Calculated properties

Crystal  Space group  Case  Functional  Remark  Result
RePtSe4  #156  pressurized to 3 GPa  rev-vdW-DF2  -  magnetic moment 0.15 μB per atom
Re2S3Se  #8  -  PBE+D3(BJ)  -  formation energy -0.42 eV per atom
orthorhombic tridymite (silica)  #20  under uniaxial strain of +1.5% in the [010] direction  DFT-r2SCAN  doubtful  hole mass (harmonic mean over directions) 2.629 m_e
ZrTiO4  P4/nbm  -  DFT-PBE  -  electron effective mass 3.18 electron masses
Hf2Au  I4/mmm  -  DFT-PBEsol  -  lowest optical phonon at the zone centre (negative if imaginary) 84.79 cm⁻¹
GeSi11  #5  -  DFT-PBEsol  doubtful: it includes the strain energy of another functional's geometry  formation energy 0.00 eV per atom
Sc2LuF9  #65  -  DFT-PBEsol  -  calculated smallest direct gap 5.587 eV
Sc2La3P5  #12  pressurized to 6 GPa  PET-OMAD-S (machine-learned potential)  -  volume 21.7 Å³ per atom